DFT results

keatite (SiO₂) (P4₃2₁2, no. 96), -0.75% uniaxial strain along [001] by PBEsol (remark: doubtful) → hole effective mass mh* harmonically averaged over directions 3.382 m_e
trirutile-type MgBi₂O₆, +2% biaxial strain in the (001) plane by r2SCAN (remark: doubtful: two programs disagree under PBEsol) → absorption index k at 193 nm 0.608